Calculated properties

Within RPBE, an unsaturated bond on a Si atom bonded to three other Si atoms, close to the interface of Al<sub>2</sub>O<sub>3</sub> on Si(001) (0.9 Å into the Si from interface 1, the upper (001) face of Si against Al2O3, total charge 0, reaction: Si-H + H2O → Si-OH + H2) (remark: one path at one site in one model; a route with other bond changes is lower; not checked against measurements) is found to have an energy of the activated complex (ref. charge-neutral passivated site alone and free H<sub>2</sub>O) of 2.33 eV.
polar orthorhombic (Pca21) Hf<sub>0.5</sub>Zr<sub>0.5</sub>O<sub>2</sub> with Co on 6.25% of the cation sites and compensating vacancies on 3.12% of the O sites (zero stress, single Hf<sub>15</sub>Zr<sub>15</sub>Co<sub>2</sub>O<sub>62</sub> SQS, homogeneous polarization switching via the tetragonal phase) was studied in r²SCAN+rVV10 (remark: the tetragonal structure is distorted), where its mean anion displacement between the two polarization states, relative to the cations equals 0.501 Å and its effective charge per anion over the polarization reversal path equals -1.97 e.